Computed values

hybrid DFT (HSE06) predicts that La-doped ferroelectric orthorhombic HfO2 (Pca2_1, 12.5% of cation sites) with charge-compensating vacancies on 3.12% of the O sites and the dopants successively filling adjacent cation planes perpendicular to the a axis (0 GPa, relaxed Hf28La4O62 supercell, single domain, 1-axis on the long axis, 3-axis on the polarization vector as defined from cubic fluorite) (remark: not checked against measurements) has an e33 of -0.68 C/m², an e31 of -0.90 C/m², an e32 of -0.75 C/m², an e15 of -0.03 C/m² and an e24 of 0.69 C/m².